Compound  Symmetry  Theory  Electrical resistivity along the a axis at 300 K [micro-ohm cm]  Electrical resistivity along the b axis at 300 K [micro-ohm cm]  Resistivity parallel to c at 300 K [micro-ohm cm]
ordered Hf0.25Ti0.75N  Cmmm  r2SCAN meta-GGA  24  22  22